Computed values

product complex for the gas-phase protonolysis reaction Si(OCH<sub>3</sub>)<sub>4</sub> + N<sub>2</sub>H<sub>4</sub> → Si(NHNH<sub>2</sub>)(OCH<sub>3</sub>)<sub>3</sub> + CH<sub>3</sub>OH, spin multiplicity 1 / PW6B95-D3(BJ)//ωB97X-D3(BJ) (remark: not checked against measurements) / enthalpy change from the free reactants at 298 K: 22.9 kJ mol⁻¹
reactant complex (RC) of the protolysis MoI<sub>4</sub>(g) + CH<sub>3</sub>OH(g) → Mo(CH<sub>3</sub>O)I<sub>3</sub>(g) + HI(g), total spin 1 / PW6B95-D3(BJ)//ωB97X-D3(BJ) (remark: not checked against measurements) / enthalpy change from the free reactants at 298 K: -55.0 kJ mol⁻¹
the reactant complex of the gas-phase oxygen transfer IrCl3 + N2O → IrOCl3 + N2, triplet / PBE0-D3(BJ)//ωB97X-D3(BJ) (remark: not checked against measurements; strong spin-orbit coupling is left out) / enthalpy change from the free reactants at 298 K: -32.8 kJ mol⁻¹
product complex of the gas-phase reaction Ru(dmpd)2 + SiH(NH2)3 → RuH(dmpd) + Si(NH2)3(CH(C(CH2)(CH3))2), singlet; second reactant: a molecular model of a hydride on nitride; surface modeled: silicon nitride; dmpd: 2,4-dimethylpentadienyl / ωB97M-V//ωB97X-D3(BJ) (remark: not checked against measurements) / enthalpy change from the free reactants at 298 K: -7.7 kJ mol⁻¹